Computed values

Formula, Symmetry, Case, Functional, Remark, Result
Ge3Se5O, No. 1, -, SevenNet-0 (machine-learned potential), -, Hill-averaged shear modulus G_H 11.76 GPa; E_VRH 30.52 GPa; largest normal-mode wavenumber at the simulation cell's Brillouin-zone center 673.1 cm^-1; mixing energy relative to GeO2 and GeSe2 in the P3121 structure 53.79 meV per atom; ν_VRH 0.298; polycrystalline P-wave velocity 3.067 km s⁻¹
YbAuIn2 intermetallic, No. 63, "(001)-oriented surface, 11.3 Å thick film", HSE, doubtful: it includes the strain energy of another functional's geometry, E_surf 0.96 J/m²